{"formula": "CoNiSe4", "sg": "P2/m, no. 10", "xc": "PBEsol", "heat of formation [eV per atom]": -0.3}